First-principles data

formula  space group  case  theory  calculated energy band gap [eV]  expt.
WGe  P213  -4.5% uniaxial strain along [111], other dimensions held  DFT-r2SCAN  0.00  -
BaSrS2O8  R-3  10 GPa  PBEsol0+SOC  9.38  -
LiLa2NbO6  R3  -  DFT-HSE06  5.19  -
Al3B2P5  Imm2  -  DFT (LDA)  0.49  -
Zr2Mg3Ge  Pmm2  -  DFT-r2SCAN  0.00  -
BaO (barium oxide)  F-43m  -  vdW-DF3-opt1  2.20  BaO (rocksalt, Fm-3m): band gap = 4.0 eV
Ca2Cd2ZnTe5  R3m  -  DFT-HSE06  1.81  -
Al2CO (aluminum monoxycarbide)  P-4m2  under biaxial strain of +4.5% in the (001) plane, other dimensions fixed  r²SCAN+D3(BJ)  1.78  -